Simulation summary

1. hydrogenated amorphous silicon carbon nitride (SiCN:H) with 39 at.% H (model composition Si36N22C28H54), reaction Si-CH3 + HBr → Si-Br + CH4 of one molecule with one Si-CH3 bond, for one representative 1.86 Å Si–C bond, attacked Si coordinated by 2 N and 2 C, leaving C by 3 H and 1 Si, at 110°, 110° and 113° to the breaking bond: PBE0-D3(BJ) on r2SCAN+rVV10 geometries (remark: not checked against measurements; the glass is a bond-switching model) ΔE(free molecule + empty glass → pre-reaction complex) -0.22 eV